Calculated properties

Compound  Space group  Functional  Remark  Excess enthalpy over a mechanical mixture of P-3m1 SrCa2Te3 and P-3m1 SrCa2Se3 [meV atom⁻¹]
Ca4Sr2TeSe5  C2/m  mBEEF  doubtful: it includes the strain energy of another functional's geometry  11.74
Ca2SrTe2Se  C2/m  optB88-vdW  doubtful: it includes the strain energy of another functional's geometry  20.07
Ca2SrTeSe2  Cm  optB86b-vdW  doubtful: it includes the strain energy of another functional's geometry  22.86